First-principles data

formula; symmetry; functional; remark; formation energy [eV per atom]
PbSbSe2I; C2/m; r²SCAN; -; -0.53
ScAlO3 perovskite; -; GGA-PBEsol; -; -3.40
PbZn7O8; P3m1; MACE-MPA-0+D3(BJ) (machine-learned potential); -; -1.46
ordered Hf0.25Zr0.75S2; P-4m2; GGA-PBEsol; -; -1.39
Ti4PbC2Se; P-6m2; GGA-PBEsol; -; -0.93
SrY2H8; P4/mmm; HSE; -; -0.48
TaSn3S4Te4; Pm; r²SCAN+D3(BJ); -; -0.31
CrV3P4; Pm; GGA-PBEsol; -; -0.85
ordered Ga0.75Al0.25As0.75Sb0.25; R3m; r²SCAN; -; -0.40
ordered Mg0.5Zn0.5S0.75Se0.25; R3m; PBEsol+D3; doubtful: it includes the strain energy of another functional's geometry; -1.05
MgVN2; P63/mmc; RPA@PBEsol; doubtful: it includes the strain energy of another functional's geometry; -0.96
Pt3Cu2; R-3m; HSE; -; -0.10